Calculations on a free-standing 0.74 nm diameter [001] nanowire of Cu3Al (Pmmn) (with the a axis shorter than b, 16 atoms per repeat, as Al4Cu12) with PBEsol on rescaled r2SCAN geometries (remark: not checked against measurements) yield an excess energy over the bulk crystal (0 K) of 0.799 eV/atom and an excess energy per nominal surface area (0 K) of 1.98 J/m².
Calculations on a freestanding [10-10]-oriented nanowire, 0.79 nm in diameter, of hexagonal Al3Ir (P6_3/mmc) (24 atoms per repeat, as Al18Ir6) with RPBE on rescaled r2SCAN geometries (remark: not checked against measurements) yield an excess energy over the bulk crystal (0 K) of 0.739 eV/atom and an excess energy per nominal surface area (0 K) of 1.50 J/m².
With PBEsol on rescaled r2SCAN geometries, we obtain for a free-standing (110) slab, 0.29 nm thick, of tetragonal ditantalum silicide (Ta2Si) (I4/mcm) (3 atomic layers, both faces Ta-terminated and cut 0.75 Å above the next Si layer) (remark: not checked against measurements; the relaxation wasn't fully converged) an excess energy over the bulk crystal (0 K, surplus atoms referred to diamond Si) of 1.733 eV/atom and an excess energy per nominal surface area (0 K, surplus atoms referred to diamond Si) of 2.54 J/m².
Calculations on a free-standing (10-11) slab, 1.78 nm thick, of hexagonal titanium (Ti) (P6_3/mmc) (16 atomic layers, both faces Ti-terminated and cut 0.37 Å above the next layer) with RPBE on rescaled r2SCAN geometries (remark: not checked against measurements) yield an excess energy over the bulk crystal (0 K) of 0.218 eV/atom and an excess energy per nominal surface area (0 K) of 1.76 J/m².
Calculations on a freestanding [100]-oriented nanowire, 0.75 nm in diameter, of tetragonal Ru2Al3 (I4/mmm) (10 atoms per repeat, as Al6Ru4) with RPBE on rescaled r2SCAN geometries (remark: not checked against measurements) yield an excess energy over the bulk crystal (0 K) of 0.915 eV/atom and an excess energy per nominal surface area (0 K) of 1.98 J/m².
Calculations on a free-standing 0.44 nm diameter [111] nanowire of OsSi (Pm-3m) (6 atoms per repeat, as Os3Si3) with PBEsol on rescaled r2SCAN geometries (remark: not checked against measurements) yield an excess energy over the bulk crystal (0 K) of 2.065 eV/atom and an excess energy per nominal surface area (0 K) of 2.85 J/m².